First-principles data

Within r2SCAN+rVV10, the reaction O-Co(C5H5)* + N2H4 → O-Co(NHNH2)* + CpH (co-reactant's ligand exchange; following O-H* + CoCp2 → O-Co(C5H5)* + CpH; the grafted Co is bonded to one O and one OH of the surface) on α-cristobalite SiO₂(101) terminated by 4.9 non-geminal single silanol groups per nm² (A = 1.63 nm² per surface cell) (remark: this method missed its lab check on barriers; a lower path may exist; a spin crossing wasn't calculated; its electronic state is in doubt; the reference surface isn't in its lowest form) is found to have an E_TS relative to separated reactants of -0.12 eV.